Calculated properties

r²SCAN predicts that a Zn atom (bonded to 3 O; to 4 O without the defect; 1.47 Å from the defect) at an O vacancy with one H 3.0 Å away (charge -1; as H on metal; the missing O was bonded to 1 In and 3 Zn; the metals nearest to the vacant site are Zn at 1.4 Å, Zn at 1.5 Å, In at 2.1 Å, Zn at 2.5 Å and Zn at 3.2 Å) in non-crystalline In-Zn oxide of metal composition In:Zn = 1:3 (remark: such values missed their lab check; a learned potential made the glass; it may ionize in a larger cell; metals trap two of the electrons, and in HSE06 such forms are almost never as stable as charge +1) has a ⁶⁷Zn NQCC (C_Q) of 13.8 MHz and an electric field gradient asymmetry parameter of 0.34.